Simulation summary

We ran r²SCAN+rVV10 on Mg3HgBr8 in R-3m and found that its area-normalized exfoliation energy is 11.8 meV/Å^2, its energy cost per atom of exfoliating a layer is 51 meV/atom and its single-layer ionization energy (IE) is 7.24 eV.